Calculated properties

| formula | space group | system | method | remark | result | experiment |
|---|---|---|---|---|---|---|
| SnPb3S3Se | R3m | - | SCAN0 | - | computed direct gap E_g,dir 0.989 eV | - |
| Ca2Ni3Au | R-3m | - | AM05 | - | cell volume per atom 16.2 Å^3/atom | - |
| Zr2Ir3In2 | R-3m | - | PET-OMat-S (machine-learned potential) | - | formation enthalpy -0.63 eV/atom | - |
| SiPtO4 | P2/m | - | MACE-MPA-0 (machine-learned potential) | doubtful | Hill shear modulus 88.90 GPa; E_Hill 238.3 GPa; Voigt-Reuss-Hill Poisson ratio ν_VRH 0.340; longitudinal sound velocity v_l (polycrystalline) 6.696 km/s; polycrystalline transverse sound velocity 3.295 km/s; Debye characteristic temperature from elastic data 516.4 K | - |
| GaAl2P3 | Imm2 | +1% isotropic strain within the (001) plane | GFN1-xTB (tight binding) | - | E_strain 1.364 meV per atom; mean in-plane stress σ_∥ (positive = tensile) 1.000 GPa | - |
| Cs2NaWF6 | Fm-3m | - | PET-MAD-S 1.6 (machine-learned potential) | - | cell volume per atom 16.9 Å^3/atom | - |
| Cd8S6SeTe | R3m | uniaxially strained by -2% along [0001] | Stillinger-Weber (force field) | - | wavenumber of the lowest-lying optical phonon at the Brillouin zone centre (negative if imaginary) 29.73 cm⁻¹ | - |
| Al4NAs2P | P3m1 | - | r2SCAN | - | cell volume per atom 18.9 Å^3/atom | - |
| rhombohedral V2O3 | - | -2.4% isotropic strain within the (10-10) plane | OFR2 | - | density of states within about 0.2 eV of the Fermi energy 0.492 states/eV per atom; spin polarisation near the Fermi level 87.74 %; maximum local spin moment 1.866 μ_B | unstrained V2O3 (R-3c): ordered moment = 1.2 μB (for V) |
| Ti2HgI3Br | Cm | - | PBEsol | - | highest Gamma-point phonon wavenumber of the calculated cell 292.7 cm⁻¹; excess enthalpy over a mechanical mixture of C2/m Ti2HgBr4 and C2/m Ti2HgI4 12.77 meV per atom | - |
| W2Pt3 | I4/mmm | - | PBEsol | - | density of states within about 0.2 eV of the Fermi energy 0.769 states/eV per atom; Hill shear modulus 136.2 GPa; E_Hill 355.7 GPa; C11 570.2 GPa; C12 117.3 GPa; C13 223.7 GPa | - |
| PdAgZnIn | F-43m | - | r2SCAN | - | formation enthalpy -0.27 eV/atom | - |
| LaTiC | Pmmn | - | PBEsol | - | polycrystalline transverse sound velocity 2.415 km/s; Debye characteristic temperature from elastic data 294.1 K | - |
| Au3In4 | Cmmm | - | PBEsol | - | cell volume per atom 22.3 Å^3/atom | - |
| Ca2Mg3Pd2 | C2/m | - | HISS | - | wavenumber of the lowest-lying optical phonon at the Brillouin zone centre (negative if imaginary) 74.19 cm⁻¹ | - |
| BiF3 | Cmcm | - | PBEsol | - | static dielectric constant ε_0 56.8 | - |
| cubic perovskite CsHgF3 | Pm-3m | -2.4% isotropic strain within the (111) plane | HSE06@PBE | - | computed electronic band gap 2.53 eV | - |
| Cs2Pb2I5Br | Amm2 | - | HSE06 | - | computed electronic band gap 2.11 eV | - |
| V4InSiC2 | P-6m2 | - | PBEsol | - | cell volume per atom 12.0 Å^3/atom | - |
| Ba4BiTe2I | I4/mmm | - | r2SCAN | doubtful | static dielectric constant ε_0 12.9 | - |
| BaSr3Ge2Se8 | Pm | - | LDA | doubtful: it includes the strain energy of another functional's geometry | formation enthalpy -1.29 eV/atom | - |
| Cd2ScIn3O8 | R-3m | - | MACE-MPA-0+D3(BJ) (machine-learned potential) | - | formation enthalpy -1.99 eV/atom | - |
| In2TeS | Pmn21 | -1.2% uniaxial strain along [001] | PBEsol | - | E_strain 1.034 meV per atom; σ (uniaxial, tension positive) -1.021 GPa | - |
| BaGeO | R-3m | on the lattice of BaGeF | r2SCAN | - | density of states within about 0.2 eV of the Fermi energy 0.325 states/eV per atom | - |